r²SCAN+rVV10 gives a bilayer of GaSe-type In2SSe (Se-In-In-S from the bottom) on InSe sliding from AbbA BaaB to AbbA CbbC stacking (sites lettered from the bottom, anions in capitals, strained to a common lattice) (remark: not checked against measurements) an interlayer binding energy (in AbbA BaaB stacking) of 14.81 meV/Å², a sliding barrier (out of AbbA BaaB stacking) of 18.13 meV per unit cell, a sliding barrier per area (out of AbbA BaaB stacking) of 1.330 meV/Å², a sliding barrier (out of AbbA CbbC stacking) of 16.19 meV per unit cell and a peak interlayer shear stress (out of AbbA BaaB stacking) of 274 MPa.

r²SCAN on r²SCAN+rVV10 geometries gives a C atom (bonded to 2 O and C, and to O of the surface) of intact adsorbed acetic acid on bare monoclinic HfO2(001) (coverage 0.95 per nm²) (remark: the surface is metastable, as it has a lower form; at best metastable, as a reacted form is lower; a bond of the surface opens) an initial-state Bader charge of C (no core hole) of 1.58 e, a Bader charge on core-ionised C, counting the hole's positive charge of 0.45 e and a number of electrons gained by the adsorbate on core-hole formation from Bader analysis, which overestimates the charge transfer of 0.72.

transition-state theory on r²SCAN+rVV10 predicts that the reaction Hf(NMe2)4 → Hf(NMe2)3* + NMe2* (Hf(NMe2)4 = tetrakis(dimethylamido)hafnium) at a full inhibitor layer of iodoethane (bound by EtI → C2H4* + I* + ½ H2; 2.7 per nm²) on bare W(110) slab (1.48 nm² cell, gas at 10 Pa) (remark: not checked against measurements; from a constrained structure, not a true saddle; the inhibitors move aside, over an unknown barrier; the top may be a constrained point on the way into the layer; with estimated vibrations) has a base-10 logarithm of the Arrhenius A factor for reaction from the adsorbed precursor state in s⁻¹ at 250 °C of 8.2 and a log k (base 10, k in s⁻¹) for the surface reaction from the adsorbed state at 250 °C of 1.0.

r²SCAN+rVV10 gives a freestanding (011)-oriented nonpolar Pbcn Hf₀.₅Zr₀.₅O₂ thin film with a thickness of 7 cation layers (indexed on a 4.9 × 5.7 × 5.2 Å cell, Hf and Zr in alternate planes, bare) (remark: not checked against measurements) a surface energy (mean of both faces) of 1.93 J/m2, an E_rel (reference: bulk monoclinic P21/c) of 790.3 meV per cation, a parent-crystal ΔE vs. bulk monoclinic (P21/c) of 131.9 meV per cation and a magnitude of the vacuum-level offset between the two faces of 0.25 eV.

rev-vdW-DF2//r²SCAN+rVV10 predicts that the etch step (*Si)2(*SiF)Si• + Cl2(g) → (*Si)2(*SiF)SiCl + Cl(g) (the dangling bond taking Cl from Cl2) on Si(100)-(2×1) passivated with one F per dimer atom (two per dimer) (1.18 nm² cell) (remark: not checked against measurements; other bonds change too; the path was followed in a higher electronic state) has a product desorption energy of 1.84 eV.

HSE06 on r²SCAN geometries predicts that a Ga atom (bonded to 4 O; 3.79 Å from the defect) at an O vacancy (charge 0; the missing O was bonded to 1 In and 2 Zn; nearest metals Zn at 1.9 Å, In at 1.9 Å, Zn at 2.3 Å, Ga at 2.8 Å and Ga at 3.0 Å) in amorphous InGaZnO4 (remark: such values missed their lab check; a learned potential made the glass) has a ⁷¹Ga quadrupole coupling constant (C_Q) of 11.3 MHz.

CCSD(T)//ωB97X-D3(BJ) predicts that the gas-phase dissociative electron attachment e⁻ + CF3SH → CF2SH + F⁻ (parent molecule: trifluoromethanethiol) (remark: not checked against measurements) has a 0 K thermochemical limit for the reaction of 1.84 eV.

DLPNO-CCSD(T)/CBS//B3LYP-D4 plus ωB97M-V/SMD solvation gives the conversion of Si(OH)₂(CH₃)(OSiH₃) and H₂SO₄ to Si(OH)₂(CH₃)(OS(O)₂(OH)) and SiH₃(OH) in aqueous medium (undissociated molecules at 1 mol/L in pure water, no explicit solvent) (remark: checked against only a few measurements) a Gibbs free energy of reaction at 25 °C of 10.5 kJ mol⁻¹.

RPBE//PBE0-D3(BJ) predicts that the gas-phase reaction Ni(tmeda)Cl2 → NiCl2 + tmeda (tmeda: tetramethylethylenediamine) (remark: not checked against measurements) has an enthalpy of reaction at 298 K of 112.2 kJ mol⁻¹.

PBEsol + Boltzmann transport with a constant relaxation time gives SnPd₂Y (Fm3̄m) (r2SCAN structure) (remark: the same calculation in r2SCAN missed its lab check on Hall coefficients for a constant mean free path; the lattice has imaginary phonons at 295 K in one or more functionals) an ordinary Hall coefficient R0 in the weak-field limit at 295 K (negative for electron-like carriers) of 4.15 ×10⁻¹⁰ m³/C.

ωB97M-V//ωB97X-D3(BJ) predicts that the gas-phase dissociation Nb(NtBu)Br → Nb(NtBu) + Br (remark: not checked against measurements) has a bond strength (BDE, 0 K) of 4.09 eV.

rev-vdW-DF2//r²SCAN+rVV10 predicts that the reaction O-Si(SiCl3)Cl2* + H2O → O-Si(SiCl3)Cl(OH)* + HCl (co-reactant's ligand exchange; following O-H* + Si2Cl6 → O-Si(SiCl3)Cl2* + HCl; the grafted Si is bonded to one O of the surface; SiCl3 = trichlorosilyl) on non-crystalline SiO₂ with 4.1 surface OH per nm² (1.45 nm² cell) (remark: r2SCAN+rVV10 missed its lab check on barriers; a higher saddle may lie on the way; one patch of a glass that a learned potential made) has an activation barrier from the adsorbed state of 0.58 eV, a relative energy of the transition state (zero = separated reactants) of 0.08 eV and a ΔE‡_rev (adsorbed products) of 0.57 eV.

transition-state theory on r²SCAN+rVV10 predicts that the reaction MoCl5 → MoCl4* + Cl* at a full inhibitor layer of 1,2,4-triazole (bound by triazole → C2H3N3*; 2.6 per nm²), less one molecule per cell, on bare Mo(110) slab (1.54 nm² cell, gas at 10 Pa) (remark: not checked against measurements; an upper limit; with estimated vibrations) has a log10 of the net turnover frequency in s⁻¹ at 250 °C, neglecting competing reactions of 4.1, a log10 of the net turnover frequency in s⁻¹ at 400 °C, neglecting competing reactions of 4.1 and a log10 of the net turnover frequency in s⁻¹ at 550 °C, neglecting competing reactions of 4.0.

HSE gives B-site Si in cubic boron arsenide (F4̄3m) (with the pure elements as reservoirs) (remark: not checked against measurements) a defect formation energy E^f for a mid-gap Fermi level of 1.63 eV, a lowest-formation-energy charge state at midgap of 1 e and a formation energy at the VBM for charge state +1 of 0.71 eV.

r²SCAN+rVV10 gives BI₃ adsorbed on the hydroxylated α-Al₂O₃ (0001) surface (15.3 bridging OH nm⁻²) (coverage 0.73 per nm², intact) (remark: a bond of the surface opens) an adsorbate net charge from Bader analysis of 0.11 e and an adsorption-induced vacuum level shift of 1.79 eV.

rev-vdW-DF2 predicts that the Co_W-V_Se defect pair in a free-standing 2H-WSe₂ monolayer (remark: such values missed their lab check) has a transition level ε(+/0) measured from the VBM of 0.22 eV, a transition level ε(+/0) measured down from the CBM of 1.38 eV, a charge-state transition energy E(+1/0) on the absolute vacuum scale of -5.09 eV, a transition level ε(0/-) measured from the VBM of 1.18 eV, a transition level ε(0/-) measured down from the CBM of 0.42 eV and a charge-state transition energy E(0/-1) on the absolute vacuum scale of -4.13 eV.